## ordered AgBr0.5Cl0.5 (P4/mmm)
GFN1-xTB (tight binding) results
atomic volume: 23.5 Å3/atom